DFT results

When a lone Ir ad-atom on Ag(110) is calculated with r2SCAN+rVV10 (remark: functionals disagree on its spin), the adatom–Ag bond length (shortest) at the lowest-barrier diffusion transition state is 2.56 angstrom, the adatom z coordinate at the saddle point of the easiest hop, with the clean surface's topmost atom at z = 0 is 0.67 angstrom, the q_Bader at the saddle point of the easiest hop is -0.41 e and the abs(ms) of the adatom from Hirshfeld partitioning, saddle point of the lowest-barrier hop is 0.73 μ_B.